Formula  Space group  Case  Functional  Remark  Result  experiment
V$_{2}$PdAu$_{2}$  C2/m, no. 12  (11-1) slab  r²SCAN  -  specific surface energy 1.69 J m⁻²  -
Nb3MnP4  P-6m2  -  r²SCAN+rVV10  -  V/N 15.6 Å3/atom  -
Cu5Se3  P-3m1  -  r²SCAN+rVV10  -  D$_{calc}$ 6.72 g cm⁻³; energy above the lowest-energy combination of other phases 59 meV per atom; energy of cohesion 3.71 eV/atom; DOS at E$_{F}$ 0.51 per eV per atom  -
YAg3  I4/mmm  no spin  r²SCAN  -  D$_{calc}$ 8.51 g cm⁻³; energy of cohesion 3.39 eV/atom; DOS at E$_{F}$ 0.506 per eV per atom  -
Re2Tc5Os2Ge  Amm2  -  r²SCAN  -  formation enthalpy -0.04 eV/atom  -
MnZrO3  Ibca  -  r²SCAN+U  -  V/N 12.6 Å3/atom  -
AgCuRhTiO$_{4}$  P2$_{1}$/c, no. 14  -  r²SCAN+U  -  D$_{calc}$ 6.68 g cm⁻³; energy above the lowest-energy combination of other phases 83 meV per atom; DOS at E$_{F}$ 0.09 per eV per atom  -
CuCoVO$_{4}$  R3, no. 146  -  r²SCAN+U+rVV10  -  bulk modulus K 89 GPa  -
antifluorite sodium oxide  -  -  the RPA on formation and cohesion (on r²SCAN's orbitals)  -  ΔE$_{f}$^RPA -1.43 eV/atom; cohesive energy in the random-phase approximation 2.92 eV/atom  formation enthalpy -414.22 kJ/mol (298.15 K), cohesive energy 210.8 kcal/mol (atomization energy per formula unit)
La$_{12}$Cu$_{5}$AlSi$_{3}$Se$_{9}$S$_{19}$  P1, no. 1  -  rev-vdW-DF2  -  computed electronic band gap 1.57 eV  -
Ta$_{8}$Fe$_{16}$Zn$_{3}$Ge$_{5}$  P4/mmm, no. 123  -  r²SCAN  -  D$_{calc}$ 11.44 g cm⁻³; energy above the lowest-energy combination of other phases 127 meV per atom; energy of cohesion 5.13 eV/atom; DOS at E$_{F}$ 0.39 per eV per atom  -
WGe$_{2}$ (tungsten digermanide)  I4/mmm, no. 139  (103) slab  r²SCAN  -  specific surface energy 1.77 J m⁻²  -
Al2 Bi1 Se5  P21/c  -  r²SCAN+rVV10  -  formation enthalpy -0.74 eV/atom  -
ScGeNbO$_{6}$  Pbcn, no. 60  -  r²SCAN  -  formation enthalpy -2.71 eV/atom  -
SrBi$_{2}$SiO$_{6}$  Cmc2$_{1}$, no. 36  -  r²SCAN  -  magnetization M 0.00 μ_B/atom  -
BiFe$_{10}$O$_{16}$  C2/m, no. 12  -  r²SCAN+U  -  D$_{calc}$ 5.39 g cm⁻³; energy above the lowest-energy combination of other phases 124 meV per atom  -
Bi2Sb2TeSe5  P-1  -  r²SCAN+rVV10  -  computed electronic band gap 0.51 eV  -
Hf2TeSe  P-6m2  (20-23) surface  r²SCAN  -  specific surface energy 1.28 J m⁻²  -
MnZnCuCaSe4  Pc, monoclinic  -  r²SCAN  -  D$_{calc}$ 4.44 g cm⁻³; energy above the lowest-energy combination of other phases 150 meV per atom; energy of cohesion 3.53 eV/atom; DOS at E$_{F}$ 0.47 per eV per atom  -
CuCrTiO4  P31m  -  r²SCAN+U  -  D$_{calc}$ 5.05 g cm⁻³; energy above the lowest-energy combination of other phases 52 meV per atom  -
Ti$_{4}$Te$_{5}$  C2/m, no. 12  -  r²SCAN+rVV10  -  V/N 24.6 Å3/atom  -
CaBiGaB$_{2}$O$_{7}$  Cmm2, no. 35  -  r²SCAN  -  formation enthalpy -2.42 eV/atom  -
NdTiTe$_{3}$  Cmcm, no. 63  -  HSE06+D3  4f levels left out  computed electronic band gap 0.60 eV  -
Mg$_{4}$Si$_{2}$O$_{7}$(OH)$_{2}$·H$_{2}$O  Imm2, no. 44  -  r²SCAN+rVV10  -  magnetization M 0.00 μ_B/atom  -
Hg4PoTe3  Cm  -  r²SCAN+rVV10  -  D$_{calc}$ 8.43 g cm⁻³; energy of cohesion 1.74 eV/atom  -
TiCoGe  Pnma, no. 62  double counting: fixed, bands: pbesol, kelvin: 600  PBEsol+DMFT at 600 K with a fixed double counting, paramagnetic  -  DMFT gap in the paramagnetic phase 0.0 eV; DMFT mass enhancement 1.40; γ$_{DMFT}$ per f.u. 9.5 mJ/(mol K²); largest dynamically screened local magnetic moment along a single axis in the paramagnetic phase (DMFT) 0.20 μB; maximum DMFT instantaneous local moment √⟨m_z²⟩ 1.62 μB  -
Cr$_{3}$Mn$_{3}$In$_{2}$  P-4m2, no. 115  -  r²SCAN  -  D$_{calc}$ 6.86 g cm⁻³; energy above the lowest-energy combination of other phases 45 meV per atom; energy of cohesion 3.10 eV/atom; DOS at E$_{F}$ 0.44 per eV per atom  -
LiTh3SbO5  P4/nmm  (001) surface  r²SCAN  may be polar  specific surface energy 1.44 J m⁻²  -
HBO$_{2}$ (metaboric acid)  P2$_{1}$2$_{1}$2$_{1}$, no. 19  -  r²SCAN  -  modulus of rigidity (G) 89 GPa; E 198 GPa  -
MoMnIr$_{6}$  P-6m2, no. 187  -  r²SCAN+rVV10  -  magnetization M 0.00 μ_B/atom  -
Ta$_{2}$MnB$_{4}$  Immm, no. 71  -  r²SCAN with spin-orbit coupling, self-consistent  -  self-consistent r2SCAN magnetocrystalline anisotropy constant K 2.75 MJ/m³; MAE per magnetic atom (r2SCAN, self-consistent) 1.200 meV  -
Cu$_{2}$ZnGe$_{2}$  R-3m, no. 166  -  r²SCAN  -  computed electronic band gap 0.00 eV  -